Simulation summary

Formula, Space group, Case, experiment, Theory, Remark, ΔHf [eV/atom]
GaBAsSb, Pmm2, -, -, PBE+D3(BJ), -, 0.2
NiIr2TiSi4, Pm, -, -, LDA, doubtful: it includes the strain energy of another functional's geometry, -0.4
Cu2AuAsS4, P-42m, -, -, WC, -, -0.1
MnCoFe2, P4/mmm, -, -, PBE, -, 0.0
CsGeFI2, P4/mmm, -, -, PET-MAD-S 1.6 (machine-learned potential), -, -1.5
IrNb3, Pm-3n, -, -, TPSS, doubtful: it includes the strain energy of another functional's geometry, -0.4
ordered Hf0.5Ti0.5VO4, Cmm2, -, -, PBEsol, -, -2.9
ordered Sr0.5Ca0.5RuO3, I-42m, -, -, PBEsol, doubtful: it includes the strain energy of another functional's geometry, -1.9
CaH12O6Cl2, P321, -, formation enthalpy -2609 kJ/mol (298 K), PBEsol, -, -1.3
Al2GaN2As, Imm2, -, -, r2SCAN, -, -0.8
TaTi3Si8, Cm, -, -, PBE, -, -0.5
C14 Mg2Ca, -, -, "formation enthalpy -40.2 kJ/mol (Laves phase, 298 K, Sn solution calorimetry)", PBE+D3(BJ), -, -0.2
Al6Ni3Rh2Pt, Pmm2, -, -, PBEsol, -, -0.8
Ni3Cd2Si3P6, I-43m, -, -, PBE, -, -0.1
Ga4Br7, R-3m, -, -, PET-MAD-S 1.6 (machine-learned potential), -, -0.9
MnLi2Cl4, Fmmm, -, -, PBEsol, doubtful: it includes the strain energy of another functional's geometry, -1.6
ZrW2N3, P-3m1, -, -, PBEsol, -, -0.7
Pt3Pd3GeSi2, P-6, -, -, MACE-MPA-0 (machine-learned potential), -, -0.6
Zr4Al2CN, P-31m, -, -, r2SCAN, doubtful: it includes the strain energy of another functional's geometry, -1.0
WBa3S6, Fm-3m, -, -, revPBE, doubtful: it includes the strain energy of another functional's geometry, -1.2
SiO2 (silica), P6_222, -, "SiO2 (low quartz (α), P3121): formation enthalpy -910.7 kJ/mol (298 K)", PBE, -, -2.8
HgCd2S2Se, P3m1, -, -, PET-OMat-S (machine-learned potential), -, -0.5
PdPtGe2, P2_1/m, -, -, LDA, doubtful: it includes the strain energy of another functional's geometry, -0.5
MgZn3Se4, Cm, -, -, PBE+D3(BJ), doubtful: it includes the strain energy of another functional's geometry, -0.8
MgZnO2, R-3m, -, -, PBE, doubtful: it includes the strain energy of another functional's geometry, -1.9
Ta2SiGe, Pmmm, -, -, WC, doubtful: it includes the strain energy of another functional's geometry, -0.2
MnNa5O5, C2/c, FM ordering, -, PBE, doubtful: it includes the strain energy of another functional's geometry, -1.5
Na4GeO3, Cc, -, -, MACE-MPA-0 (machine-learned potential), -, -1.5
VTa4C5, I4/mmm, -, -, PET-OMAD-S (machine-learned potential), -, -0.6
GaCu3Ni3Ta, Pmmm, -, -, AM05, -, -0.1
NbZr2Hf2N5, Cm, -, -, PBEsol, -, -1.8
GeSb2S4, I-4m2, -, -, PBE, doubtful: it includes the strain energy of another functional's geometry, -0.1